DFT results

BiScO4 (space group P2/c) was studied in r2SCAN, where its ratio of bulk to shear moduli (K/G) equals 2.19, its compressional wave velocity equals 5.90 km/s, its transverse acoustic velocity equals 3.14 km/s, its Debye-averaged speed of sound equals 3.51 km/s, its Debye characteristic temperature equals 449 K and its minimal lattice thermal conductivity (k_min) equals 1.3 W/(m K).
Within r2SCAN+rVV10, C13H18N2O4 (space group Cc) is found to have a distance between the nearest hydrogen and oxygen atoms of 0.98 angstrom, a distance between the nearest hydrogen and nitrogen atoms of 1.02 angstrom, a distance between the nearest carbon and hydrogen atoms of 1.08 angstrom, a distance between the nearest carbon and oxygen atoms of 1.26 angstrom, a distance between the nearest carbon and nitrogen atoms of 1.32 angstrom and a NN C–C separation of 1.36 angstrom.
USe2Br2 (space group P-1) was studied in r2SCAN+rVV10, where its hole band mass in a direction inclined at 4° to [100] equals 37 m0.
K3SnTe3 (space group P21/c) was studied in r2SCAN+rVV10, where its elastic constant C44 equals 8.0 GPa, its elastic constant C55 equals 10.2 GPa, its elastic constant C66 equals 9.0 GPa, its elastic constant C15 equals 0.9 GPa, its elastic constant C25 equals 0.1 GPa and its elastic constant C35 equals 2.7 GPa.